* crystalline ScF3 [Pm-3m], etch reaction ScF3(s) + 2 HBr(g) → ScFBr2(g) + 2 HF(g): HSE06-D3(BJ)//r²SCAN+rVV10 (remark: only r2SCAN+rVV10 has a lab check's verdict) overall reaction energy per removed atom 3.74 eV
* crystalline NiCl2 [R-3m], etch reaction NiCl2(s) + Hdmae(g) → NiCl(dmae)(g) + HCl(g) (dmae = 2-dimethylaminoethoxide): HSE06-D3(BJ)//r²SCAN+rVV10 (remark: only r2SCAN+rVV10 has a lab check's verdict) overall reaction energy per removed atom 2.32 eV
* α-Al2O3(0001) slab with a fluorinated surface holding 10.2 F per nm², reaction Al* + 3 F* + 2 NH3(g) → Al vacancy + AlF3(NH3)2(g) at a top Al atom (originally bonded to 3 F and 3 O), on a reconstructed surface, cell area 1.37 nm²: HSE06-D3(BJ)//r²SCAN+rVV10 (remark: not checked against measurements; the starting site has a lower form; the surface has many rebuilt forms, and lower ones may exist) overall reaction energy per removed atom 1.82 eV
* fluorinated m-ZrO2(-111), F areal density 18.0 × 10¹⁴ cm⁻², reaction Zr* + 4 F* + 2 Si(CH3)3(OCH3)(g) → Zr vacancy + ZrF2(OCH3)2(g) + 2 SiF(CH3)3(g) at a top Zr atom (originally bonded to already come out onto the surface, 6.4 Å from its site, and has 6 F), on a reconstructed surface, cell area 1.33 nm²: rev-vdW-DF2//r²SCAN+rVV10 (remark: r2SCAN+rVV10 missed its lab check on which materials etch; the surface has many rebuilt forms, and lower ones may exist; the surface is metastable, as it has a lower form) overall reaction energy per removed atom 1.77 eV
* YF3(010), reaction Y* + 3 F* + HNMe2(g) → Y vacancy + YF2(NMe2)(g) + HF(g) at a top Y atom (originally bonded to 8 F), 1.66 nm² cell: HSE06-D3(BJ)//r²SCAN+rVV10 (remark: r2SCAN+rVV10 missed its lab check on which materials etch) overall reaction energy per removed atom 7.29 eV
* α-AlF3(01-12) at its fivefold site, reaction Al* + 3 F* + 3 HCl(g) → Al vacancy + AlCl3(g) + 3 HF(g) at a top Al atom (originally bonded to 5 F), 1.92 nm² cell: rev-vdW-DF2//r²SCAN+rVV10 (remark: r2SCAN+rVV10 missed its lab check on which materials etch) overall reaction energy per removed atom 5.48 eV
* LaF3(0001), reaction La* + 3 F* + 2 HCOOH(g) → La vacancy + LaF(HCOO)2(g) + 2 HF(g) at a top La atom (originally bonded to 9 F), 1.33 nm² cell: HSE06-D3(BJ)//r²SCAN+rVV10 (remark: r2SCAN+rVV10 missed its lab check on which materials etch) overall reaction energy per removed atom 5.56 eV
* amorphous HfO2 (6.7 F nm⁻²), reaction Hf* + 4 F* + Al(CH3)3(g) → Hf vacancy + HfF3(CH3)(g) + AlF(CH3)2(g) at a top Hf atom (originally bonded to 5 F and 1 O), 1.19 nm² supercell: ωB97M-V//r²SCAN+rVV10 (remark: r2SCAN+rVV10 missed its lab check on which materials etch; one patch of a glass that a learned potential made; the surface is metastable, as it has a lower form) overall reaction energy per removed atom 4.58 eV
* HfF4 (100) surface, reaction Hf* + 4 F* + SiBr4(g) → Hf vacancy + HfF3Br(g) + SiFBr3(g) at a top Hf atom (originally bonded to 6 F), 1.52 nm² supercell: rev-vdW-DF2//r²SCAN+rVV10 (remark: r2SCAN+rVV10 missed its lab check on which materials etch) overall reaction energy per removed atom 2.43 eV
* bare rutile SnO2(110), reaction Sn* + 4 CH3OH(g) → Sn vacancy holding 4 H + Sn(OCH3)4(g) at a top Sn atom (originally bonded to 5 O), 1.29 nm² cell: HSE06-D3(BJ)//r²SCAN+rVV10 (remark: r2SCAN+rVV10 missed its lab check on which materials etch; sensitive to the slab's thickness) overall reaction energy per removed atom -0.11 eV
* SnF4 (001) surface, reaction Sn* + 4 F* + HCl(g) → Sn vacancy + SnF3Cl(g) + HF(g) at a top Sn atom (originally bonded to 6 F), 1.65 nm² supercell: r²SCAN+rVV10 (remark: this method missed its lab check on which materials etch) overall reaction energy per removed atom 4.15 eV
* crystalline ZnCl2 [Pna21], etch reaction ZnCl2(s) + 2 N2H4(g) → ZnCl2(N2H4)2(g): rev-vdW-DF2//r²SCAN+rVV10 (remark: only r2SCAN+rVV10 has a lab check's verdict) overall reaction energy per removed atom -0.54 eV
* ZnO(10-10) (wurtzite, P6_3mc, bare surface), reaction Zn* + 2 HCl(g) + 2 NH3(g) → Zn vacancy holding 2 H + ZnCl2(NH3)2(g) at a top Zn atom (originally bonded to 3 O), 1.34 nm² supercell: RPBE//r²SCAN+rVV10 (remark: not checked against measurements) overall reaction energy per removed atom -2.75 eV
* β-ZrF4(100) surface, reaction Zr* + 4 F* + 2 HCl(g) → Zr vacancy + ZrF2Cl2(g) + 2 HF(g) at a top Zr atom (originally bonded to 6 F), 1.54 nm² supercell: r²SCAN+rVV10 (remark: this method missed its lab check on which materials etch) overall reaction energy per removed atom 3.84 eV
* clean β-Ga2O3(010) surface, reaction Ga* + 3 HCl(g) + TMEDA(g) → Ga vacancy holding 3 H + GaCl3(TMEDA)(g) (TMEDA = tetramethylethylenediamine) at a top Ga atom (originally bonded to 3 O), 1.37 nm² supercell: HSE06-D3(BJ)//r²SCAN+rVV10 (remark: not checked against measurements; the surface is metastable, as it has a lower form) overall reaction energy per removed atom -5.59 eV
* fluorinated anatase TiO2(101) with an F coverage of 10.3 nm⁻², reaction Ti* + 4 F* + Hacac(g) → Ti vacancy + TiF3(acac)(g) + HF(g) at a top Ti atom (originally bonded to 4 O and 2 F), 1.16 nm² supercell: ωB97M-V//r²SCAN+rVV10 (remark: r2SCAN+rVV10 missed its lab check on which materials etch) overall reaction energy per removed atom 3.52 eV
* crystalline MgCl2 [R-3m], etch reaction MgCl2(s) + PMe3(g) → MgCl2(PMe3)(g): ωB97M-V//r²SCAN+rVV10 (remark: only r2SCAN+rVV10 has a lab check's verdict) overall reaction energy per removed atom 1.61 eV
* crystalline CuCl [F-43m], etch reaction CuCl(s) + NH3(g) → Cu(NH2)(g) + HCl(g): RPBE//r²SCAN+rVV10 (remark: only r2SCAN+rVV10 has a lab check's verdict) overall reaction energy per removed atom 2.60 eV
* InF3 (01-12) surface, reaction In* + 3 F* + 3 SiCl4(g) → In vacancy + InCl3(g) + 3 SiFCl3(g) at a top In atom (originally bonded to 6 F), 1.17 nm² supercell: ωB97M-V//r²SCAN+rVV10 (remark: r2SCAN+rVV10 missed its lab check on which materials etch) overall reaction energy per removed atom 1.40 eV
* crystalline CuCl2 [C2/m], etch reaction CuCl2(s) + 2 PMe3(g) → CuCl2(PMe3)2(g): HSE06-D3(BJ)//r²SCAN+rVV10 (remark: only r2SCAN+rVV10 has a lab check's verdict) overall reaction energy per removed atom -0.88 eV
* amorphous AlOF model, reaction Al* + 3 F* + Al(CH3)3(g) → Al vacancy + AlF2(CH3)(g) + AlF(CH3)2(g) at a top Al atom (originally bonded to 4 F and 2 O), on a reconstructed surface, cell area 1.39 nm²: r²SCAN+rVV10 (remark: this method missed its lab check on which materials etch; one site of one small amorphous model) overall reaction energy per removed atom 5.18 eV
* SrF2(111), reaction Sr* + 2 F* + Zn(C2H5)2(g) → Sr vacancy + SrF(C2H5)(g) + ZnF(C2H5)(g) at a top Sr atom (originally bonded to 7 F), 1.29 nm² cell: RPBE//r²SCAN+rVV10 (remark: r2SCAN+rVV10 missed its lab check on which materials etch) overall reaction energy per removed atom 6.63 eV
* β-ZrF4(100) with one added ZrF4 unit, reaction Zr* + 4 F* + Hhfac(g) → ZrF3(hfac)(g) + HF(g) at the added Zr atom (originally bonded to 6 F), 1.54 nm² cell: HSE06-D3(BJ)//r²SCAN+rVV10 (remark: r2SCAN+rVV10 missed its lab check on which materials etch) overall reaction energy per removed atom 1.56 eV